Computed values

HSE06 gives the La_Zr defect in m-zirconia (charge +1, spin 1, about C1 symmetry, nucleus: Zr with 7 O at 2.03 to 2.45 Å, 2.06 Å from the atom with the most spin) (remark: a lower, rearranged state exists; the isotropic part lacks core polarization) a ⁹¹Zr dipolar hyperfine term T (A∥ = a_iso + 2T) of 0.44 MHz.
DD-PBE0 on HSE06 geometries gives Al on Zr's site in HfZrO4 in Pc (polar orthorhombic phase, Hf and Zr in alternate (001) planes, charge 0, spin 1/2, about C1 symmetry, nucleus: Zr with 7 O at 2.00 to 2.47 Å, 2.47 Å from the atom with the most spin) (remark: a lower, rearranged state exists; the isotropic part lacks core polarization) a ⁹¹Zr dipolar hyperfine term T (A∥ = a_iso + 2T) of -0.22 MHz.